First-principles data

Task: estimate the MACE-MPA-0 (machine-learned potential) result for the Mg(Ag) defect (next to 12 Ag) in Ag3Cu2 (R-3m) (on 1 of 21 sublattice sites).
Answer: substitution energy -0.6 eV

Q: What does r²SCAN give for MgC2O4 (P21/c)?
A: The lattice constant a is 5.379 Å, the lattice constant b is 5.001 Å and the lattice constant c is 6.009 Å.